Task: estimate the LAK on r2SCAN geometries result for a Ga atom (bonded to 5 O at 1.95 to 2.02 Å) in a-Ga-Zn-O (cation ratio Ga:Zn = 1:1) (quenched structure 5, no defects) (remark: such values missed their lab check; a learned potential made the glass).
Answer: ⁷¹Ga quadrupolar coupling constant C_Q 16.8 MHz

Task: estimate the ωB97M-V//r2SCAN+rVV10 result for the etch step *ZrCl + *O + HCl(g) → *ZrCl-Cl + *O-H, where Cl is shared with Zr (HCl splitting its H-Cl bond; once the site has reacted with 1 HCl) on clean m-ZrO2(-111) (1.33 nm² surface cell) (remark: not checked against measurements).
Answer: ΔE from the separated reactants to the product -0.87 eV

Q: What does HISS give for an extra oxygen atom in an interstitial position near the boundary between Al2O3 (amorphous) and MoS2 (monolayer) (0.2 Å into the monolayer MoS2 from interface 1, bonded to 1 S at charge 0, bonded to 1 Al + 1 S at charge -2) (remark: one site in one model; shallow levels aren't counted; includes a wider rearrangement of the stack)?
A: The most stable charge state from VBM to CBM of ML MoS2 is 0.00 e.

Task: estimate the r2SCAN+rVV10//rev-vdW-DF2 result for the reaction cyclo[CH2CH2CH2CH2CH2]* → cyclo[CH2CH2CH2CH2CH]* + H* on Al/Cu-terminated θ-CuAl2(101) (remark: the same calculation in rev-vdW-DF2 missed its lab check).
Answer: barrier height from the adsorbed reactant to the transition state 1.39 eV and saddle-point energy with respect to the gaseous reactant 1.01 eV

Q: What does transition-state theory on rev-vdW-DF2//r2SCAN+rVV10 give for the reaction PH3(g) → PH2* + H* (dissociative adsorption; PH2 goes to the In rest atom and H to the In adatom) at an adatom and the nearest rest atom (bare In and bare In) on InN (0001) surface, 2×2, In adatoms, otherwise adsorbate-free (1.30 nm² surface cell) (remark: r2SCAN+rVV10 missed its lab check on barriers; its electronic state is in doubt; the surface has already gained unpaired spins)?
A: The log10 k (s⁻¹) for barrier crossing from the adsorbed state, 400 °C is 8.5, the log10 k (s⁻¹) for barrier crossing from the adsorbed state, 550 °C is 9.3 and the log10 k (s⁻¹) for barrier crossing from the adsorbed state, 700 °C is 9.8.

Task: estimate the r2SCAN+rVV10 result for the ligand transfer Cl* + Ga(CH3)3 → CH3* + GaCl(CH3)2, which hands CH3 to a top Ni atom (originally bonded to 5 Cl) on NiCl2(10-14) surface (1.44 nm² surface cell) (remark: this method missed its lab check on barriers; a higher saddle may lie on the way; a lower path may exist; its electronic state is in doubt; the product has a lower form; the saddle may be that of another motion).
Answer: overall activation barrier including product desorption (maximum energy increase from any state to a subsequent one) 2.16 eV

Task: estimate the r2SCAN+rVV10 result for antipolar o-ZrO2 (Pbca) with 12.5% Y cation substitution compensated by 3.12% vacancies on the O sublattice (εxx = εyy = +2% referred to the polar phase's (111) plane, this phase's own lowest-energy orientation, one SQS realization, Zr28Y4O62).
Answer: unit-cell volume per cation site 35.16 Å³ and half the trace of the in-plane stress tensor (tensile positive) 5.5 GPa

Q: What does r2SCAN ΔSCF on r2SCAN+rVV10 geometries give for a Si atom (bonded to O and 3 C) of intact adsorbed SiMe3(OMe) on clean m-HfO2(-111) (coverage = 0.76/nm2) (remark: not checked against measurements)?
A: The core-level Si 2p3/2 binding-energy shift (relative to Si bonded to O and 3 C in gaseous SiMe3(OMe)) is 0.49 eV, the initial-state part of the Si 2p3/2 shift (relative to Si bonded to O and 3 C in gaseous SiMe3(OMe)) is 1.51 eV and the final-state (screening) part of the Si 2p3/2 shift (relative to Si bonded to O and 3 C in gaseous SiMe3(OMe)) is -1.02 eV.